| Formula | Space group | Method | Result |
|---|---|---|---|
| Ba2InPaO6 | Fm-3m | r2SCAN shifted to the HSE06 gap | RI (long-wavelength limit) 1.95; optical dielectric constant 3.80; refractive index at 589 nm 1.98; Abbe number V_d 45; direct absorption edge (α = 1 μm⁻¹) 6.01 eV; calculated offset of the absorption onset above the band gap 0.79 eV |
| Pu2CeK3Se6 | #12 | r2SCAN+rVV10 shifted to the HSE06 gap | refractive index approximately perpendicular to (001) at a wavelength of 589 nm 2.11; index of refraction at 589 nm along a principal axis tilted 4° from a 2.35; refractive index n along [010] at λ = 589 nm 2.39 |
| AgBa2O2Cl2 | #139 | r2SCAN | Im ε_inter at ħω = 0.5 eV 0.00; Im ε_inter at ħω = 0.75 eV 0.00; Im ε_inter at ħω = 1 eV 0.00; Im ε_inter at ħω = 1.25 eV 0.04; Im ε_inter at ħω = 1.5 eV 0.30; Im ε_inter at ħω = 2 eV 1.1 |
| MnTlFrCl4 | #11 | HSE06 | magnitude of the largest Mn magnetic moment within atomic spheres 4.29 μ_B |